{"formula": "AgFeF4", "sg": "Pmna", "xc": "r2SCAN+U shifted to the HSE06 gap", "onset of direct absorption at 1 per μm [eV]": 3.39, "calculated onset above band gap [eV]": 0.18, "onset of direct absorption at 10 per μm [eV]": 3.53, "direct absorption at 589 nm [per μm]": 0.00, "efficiency of an ideal solar cell 0.5 μm thick by direct absorption [%]": 1.5}
{"formula": "C6H6O7", "sg": "No. 19", "xc": "r2SCAN+rVV10 shifted to the HSE06 gap", "onset of direct absorption at 1 per μm [eV]": 6.39, "calculated onset above band gap [eV]": 0.13, "onset of direct absorption at 10 per μm [eV]": 6.88, "direct absorption at 589 nm [per μm]": 0.00, "efficiency of an ideal solar cell 0.5 μm thick by direct absorption [%]": 0.0}
{"formula": "SnKCsO3", "sg": "No. 15", "xc": "r2SCAN shifted to the HSE06 gap", "onset of direct absorption at 1 per μm [eV]": 4.09, "calculated onset above band gap [eV]": 0.28, "onset of direct absorption at 10 per μm [eV]": 5.00, "direct absorption at 589 nm [per μm]": 0.00, "efficiency of an ideal solar cell 0.5 μm thick by direct absorption [%]": 0.1}
{"formula": "Ge3PO4F3", "sg": "No. 146", "xc": "r2SCAN shifted to the HSE06 gap", "onset of direct absorption at 1 per μm [eV]": 5.72, "calculated onset above band gap [eV]": 0.14, "onset of direct absorption at 10 per μm [eV]": 5.77, "direct absorption at 589 nm [per μm]": 0.00, "efficiency of an ideal solar cell 0.5 μm thick by direct absorption [%]": 0.0}
{"formula": "Bi2NaRbO4", "sg": "No. 5", "xc": "r2SCAN shifted to the HSE06 gap", "onset of direct absorption at 1 per μm [eV]": 3.27, "calculated onset above band gap [eV]": 0.18, "onset of direct absorption at 10 per μm [eV]": 4.16, "direct absorption at 589 nm [per μm]": 0.00, "efficiency of an ideal solar cell 0.5 μm thick by direct absorption [%]": 2.3}
{"formula": "PaKRbCl6", "sg": "No. 163", "xc": "r2SCAN+rVV10 shifted to the HSE06 gap", "onset of direct absorption at 1 per μm [eV]": 4.94, "calculated onset above band gap [eV]": 1.45, "onset of direct absorption at 10 per μm [eV]": 5.03, "direct absorption at 589 nm [per μm]": 0.00, "efficiency of an ideal solar cell 0.5 μm thick by direct absorption [%]": 0.1}
{"formula": "Fe(H2PO4)3", "sg": "R-3c", "xc": "r2SCAN+U shifted to the HSE06 gap", "onset of direct absorption at 1 per μm [eV]": 4.40, "calculated onset above band gap [eV]": 0.01, "onset of direct absorption at 10 per μm [eV]": 4.75, "direct absorption at 589 nm [per μm]": 0.00, "efficiency of an ideal solar cell 0.5 μm thick by direct absorption [%]": 0.0}
{"formula": "Rb3In(IO3)6", "sg": "P-1", "xc": "r2SCAN shifted to the HSE06 gap", "onset of direct absorption at 1 per μm [eV]": 4.42, "calculated onset above band gap [eV]": 0.21, "onset of direct absorption at 10 per μm [eV]": 4.90, "direct absorption at 589 nm [per μm]": 0.00, "efficiency of an ideal solar cell 0.5 μm thick by direct absorption [%]": 0.0}
{"formula": "TaInBi2O7", "sg": "No. 74", "xc": "r2SCAN shifted to the HSE06 gap", "onset of direct absorption at 1 per μm [eV]": 3.74, "calculated onset above band gap [eV]": 0.49, "onset of direct absorption at 10 per μm [eV]": 4.02, "direct absorption at 589 nm [per μm]": 0.00, "efficiency of an ideal solar cell 0.5 μm thick by direct absorption [%]": 0.5}
{"formula": "C10H8HgI2N2S2", "sg": "C2/c", "xc": "r2SCAN+rVV10 shifted to the HSE06 gap", "onset of direct absorption at 1 per μm [eV]": 3.99, "calculated onset above band gap [eV]": 0.02, "onset of direct absorption at 10 per μm [eV]": 4.03, "direct absorption at 589 nm [per μm]": 0.00, "efficiency of an ideal solar cell 0.5 μm thick by direct absorption [%]": 0.0}
{"formula": "Mg2Li2RbF7", "sg": "No. 139", "xc": "r2SCAN shifted to the HSE06 gap", "onset of direct absorption at 1 per μm [eV]": 10.05, "calculated onset above band gap [eV]": 0.33, "onset of direct absorption at 10 per μm [eV]": 10.51, "direct absorption at 589 nm [per μm]": 0.00, "efficiency of an ideal solar cell 0.5 μm thick by direct absorption [%]": 0.0}
{"formula": "ZrSc2CaO6", "sg": "No. 146", "xc": "r2SCAN shifted to the HSE06 gap", "onset of direct absorption at 1 per μm [eV]": 6.19, "calculated onset above band gap [eV]": 0.06, "onset of direct absorption at 10 per μm [eV]": 6.24, "direct absorption at 589 nm [per μm]": 0.00, "efficiency of an ideal solar cell 0.5 μm thick by direct absorption [%]": 0.0}
{"formula": "C2H5N5", "sg": "No. 14", "xc": "r2SCAN+rVV10 shifted to the HSE06 gap", "onset of direct absorption at 1 per μm [eV]": 5.46, "calculated onset above band gap [eV]": 0.24, "onset of direct absorption at 10 per μm [eV]": 5.69, "direct absorption at 589 nm [per μm]": 0.00, "efficiency of an ideal solar cell 0.5 μm thick by direct absorption [%]": 0.0}
{"formula": "C6H14N4O8S2", "sg": "No. 9", "xc": "r2SCAN+rVV10 shifted to the HSE06 gap", "onset of direct absorption at 1 per μm [eV]": 4.65, "calculated onset above band gap [eV]": 0.00, "onset of direct absorption at 10 per μm [eV]": 4.67, "direct absorption at 589 nm [per μm]": 0.00, "efficiency of an ideal solar cell 0.5 μm thick by direct absorption [%]": 0.0}
{"formula": "Sr2TeCl2", "sg": "No. 164", "xc": "r2SCAN+rVV10 shifted to the HSE06 gap", "onset of direct absorption at 1 per μm [eV]": 4.35, "calculated onset above band gap [eV]": 0.48, "onset of direct absorption at 10 per μm [eV]": 4.47, "direct absorption at 589 nm [per μm]": 0.00, "efficiency of an ideal solar cell 0.5 μm thick by direct absorption [%]": 0.0}
{"formula": "ZrCuCsBr6", "sg": "No. 5", "xc": "r2SCAN+rVV10 shifted to the HSE06 gap", "onset of direct absorption at 1 per μm [eV]": 3.08, "calculated onset above band gap [eV]": 0.02, "onset of direct absorption at 10 per μm [eV]": 3.17, "direct absorption at 589 nm [per μm]": 0.00, "efficiency of an ideal solar cell 0.5 μm thick by direct absorption [%]": 3.7}